{"formula": "Na2VS2F", "sg": "P-3m1", "xc": "r2SCAN+rVV10", "remark": "the magnetic order is undecided", "largest local moment [μ_B]": 1.64, "magnetic polarization J [T]": 0.00}
{"formula": "Cd2SbTe", "sg": "P-6m2", "xc": "G₀W₀@r2SCAN", "G0W0 electron lifetime at 2 eV [fs]": 9.3, "electron λ_inel (2 eV, G₀W₀) [nm]": 8.4, "electron λ_inel (5 eV, G₀W₀) [nm]": 2.6, "quasihole lifetime at 2 eV from one-shot GW [fs]": 3.4, "G0W0 hole inelastic mean free path at 2 eV [nm]": 2.4}
{"formula": "Hf3Cu4Si4", "sg": "Immm", "xc": "r2SCAN, for the best-conducting or the mean polarisation", "remark": "above a zero of ε1 at 0.99 eV that is too damped to count", "lowest plasmon energy for the most conductive or the average polarisation [eV]": 18.43}
{"formula": "scheelite-type Mo₂NaO₈Y", "sg": "I-4", "xc": "HSE06", "calculated bandgap energy [eV]": 4.66}
{"formula": "GaO₆SbSr₂", "sg": "R-3", "case": "temperature: 300", "xc": "Boltzmann equation in the hybrid HSE06", "direction-averaged lattice thermal conductivity κ_lat at room temperature from the HSE06 phonon BTE [W/m·K]": 2.62, "κL along the lowest-κL direction (HSE06, 300 K) [W/m·K]": 2.49, "maximum-to-minimum directional phonon thermal conductivity ratio at room temperature from HSE06": 1.15, "mode-averaged phonon linewidth normalized by frequency at room temperature with the HSE06 hybrid functional [%]": 4.0, "coherence (tunnelling) conductivity normalised to total κL at room temperature (HSE06 + BTE) [%]": 20.27}
{"formula": "ordered Ga₀.₅Al₀.₅N", "sg": "P3m1", "case": "(11-20) slab", "xc": "r2SCAN+rVV10", "γ_surf [J/m^2]": 2.43}
{"formula": "CaFeLaO₆Sb", "sg": "P2₁", "xc": "r2SCAN+U", "shear modulus G [GPa]": 58, "modulus of elasticity [GPa]": 153}
{"formula": "CeNiO₆Te", "sg": "P4₂nm", "xc": "r2SCAN+U", "mean free path at which the normalized cumulative κph reaches 0.5 at room temperature in r²SCAN+U BTE calculations [nm]": 12.2, "r2SCAN+U BTE 4ph share of heat-carrying phonon scattering at room temperature [%]": 5.4}
{"formula": "O₅SiSr₃", "sg": "I4/mcm", "xc": "r2SCAN0", "electronic dielectric constant": 3.05, "lowest zone-center optical phonon frequency [cm^-1]": 64, "ω_max(Γ) with LO–TO splitting [cm^-1]": 1039}
{"formula": "Al₄Sb₂SnTe", "sg": "I-42m", "xc": "r2SCAN+rVV10", "calculated bandgap energy [eV]": 1.31}
{"formula": "FeGa₂Mn", "sg": "I4/mmm", "case": "(213) slab", "xc": "r2SCAN", "γ_surf [J/m^2]": 1.47}
{"formula": "B20 OsSi", "xc": "PBEsol, on the structure from r2SCAN, of the electrons alone, at long wavelengths", "n_PBEsol": 4.929, "PBEsol-calculated refractive-index anisotropy Δn": 0.000}
{"formula": "O₇Sr₂Ta₂", "sg": "Cmcm", "xc": "HSE06", "electronic dielectric constant": 3.89, "lowest zone-center optical phonon frequency [cm^-1]": 25, "ω_max(Γ) with LO–TO splitting [cm^-1]": 891}
{"formula": "HfNb3C4", "sg": "Pm-3m", "xc": "the Boltzmann equation for a metal (on r2SCAN's electron-phonon coupling, with PBEsol's spin-orbit correction)", "electron λ_mfp (300 K, r2SCAN, any SOC correction applied) [nm]": 3.7, "phonon-limited electrical resistivity at room temperature [μΩ cm]": 25.71, "electrical resistivity of a square nanowire 8 nm wide at room temperature (r2SCAN, with any SOC correction) [μΩ cm]": 32.7, "Drude momentum relaxation time of electrons at room temperature in r2SCAN, with any spin-orbit coupling correction included [fs]": 4.2, "maximum-to-minimum directional resistivity ratio from r2SCAN with any spin-orbit coupling correction": 1.00, "lowest principal value of ρe-ph at room temperature from r2SCAN with any correction for spin-orbit interaction [μΩ cm]": 25.71}
{"formula": "BaLiTe₃Y", "sg": "Cmcm", "xc": "r2SCAN", "B0 [GPa]": 35}
{"formula": "K₂S₂Te", "sg": "Cmc2₁", "xc": "a fit to the RPA's screening (on r2SCAN's bands)", "inverse screening length [Å⁻¹]": 1.16}
{"formula": "cubic perovskite BaO₃V", "xc": "r2SCAN", "V/N [A^3/atom]": 12.2}
{"formula": "TiW₄", "sg": "C2/m", "case": "(510) slab", "xc": "r2SCAN", "γ_surf [J/m^2]": 3.19}
{"formula": "double perovskite Ba₂MoNiO₆", "sg": "Fm-3m", "case": "temperature: 300, grain: 20", "xc": "r2SCAN+U", "r2SCAN+U BTE 4ph share of heat-carrying phonon scattering at room temperature [%]": 7.4, "mean free path at which the normalized cumulative κph reaches 0.5 at room temperature in r²SCAN+U BTE calculations [nm]": 32.0}
{"formula": "BaWN3", "sg": "C2/m", "xc": "r2SCAN", "magnetic moment [Bohr magnetons per atom]": 0.00}
{"formula": "CaGe₄O₉", "sg": "P321", "xc": "HSE06", "formation energy from the elements [eV atom⁻¹]": -1.92}
{"formula": "BiNd₂O₂", "sg": "I4/mmm", "xc": "r2SCAN", "B0 [GPa]": 69}
{"formula": "spinel GeNi₂O₄", "xc": "r2SCAN", "orientationally averaged coefficient of linear thermal expansion αL at room temperature from fully quasiharmonic r²SCAN calculations [ppm/°C]": 6.1, "fraction of the positive contribution to thermal expansion canceled by modes with negative Grüneisen parameters at room temperature (r2SCAN) [%]": 0.00, "r2SCAN-calculated mismatch of mean CLTE (300 to 1000 K) with a 11 × 10⁻⁶/K reference [ppm/°C]": 3.52}
{"formula": "O₁₂Sr₃Ta₄", "sg": "Im-3", "xc": "r2SCAN", "V/N [A^3/atom]": 13.4}